PBEsol predicts that a (100)-oriented surface of Sc$_{5}$SiTe$_{4}$ (space group I4/m, No. 87) (thickness t = 13.6 Å) has a density of states within about 0.2 eV of the Fermi level of 0.651 states/eV per atom.

mBEEF predicts that the (110) surface of V5Cr4 (space group I4/mmm) (12.3 Å film) has a density of states within about 0.2 eV of the Fermi level of 0.994 states/eV per atom.

BEEF-vdW gives a (010)-oriented surface of MnFe$_{2}$Ni$_{3}$ (space group Amm2, No. 38) (thickness t = 6.9 Å) a density of states within about 0.2 eV of the Fermi level of 1.106 states/eV per atom, a spin polarisation near the Fermi level of -48.01 % and a largest spin moment on one atom of 3.703 μB.

r2SCAN+rVV10 gives a (010)-oriented surface of SrNi$_{2}$Ga$_{2}$ (space group Fddd, No. 70) (thickness t = 7.8 Å) a density of states within about 0.2 eV of the Fermi level of 0.572 states/eV per atom.

rVV10 gives Ta2MnFe (space group P4/mmm) a density of states within about 0.2 eV of the Fermi level of 0.658 states/eV per atom, a mean Fermi velocity of 3.672 10⁵ m/s, a spin polarisation near the Fermi level of 58.73 % and a largest spin moment on one atom of 0.969 μB.

r2SCAN gives a (11$\bar{2}$0)-oriented surface of SrCaRhGa (space group R3m, No. 160) (thickness t = 6.4 Å) a density of states within about 0.2 eV of the Fermi level of 0.770 states/eV per atom.

r2SCAN gives the (110) surface of MgY3Pd2CuAl2 (space group Amm2) (3.8 Å film) a density of states within about 0.2 eV of the Fermi level of 0.682 states/eV per atom.

PBEsol predicts that Ti3In (space group Pm-3m) has a density of states within about 0.2 eV of the Fermi level of 1.030 states/eV per atom.

HSE12s predicts that a film, in (001) orientation, of Y$_{3}$Sc$_{2}$ (approximately 8 Å in thickness, {11-21}-oriented in the parent hexagonal frame, lanthanum in place of the outermost scandium) has a density of states within about 0.2 eV of the Fermi level of 1.319 states/eV per atom.

HSE06 predicts that a (010)-oriented surface of Pd$_{5}$Se (space group C2/m, No. 12) (thickness t = 10.8 Å) has a density of states within about 0.2 eV of the Fermi level of 0.569 states/eV per atom.

r2SCAN+D3(BJ)-ATM+SOC gives the (110) surface of ScAuZnAl (space group F-43m) (11.4 Å film) a density of states within about 0.2 eV of the Fermi level of 0.363 states/eV per atom.

HSE06 gives a (110)-oriented surface of Ir$_{3}$InAl$_{2}$ (space group P4/mmm, No. 123) (thickness t = 8.4 Å) a density of states within about 0.2 eV of the Fermi level of 0.455 states/eV per atom.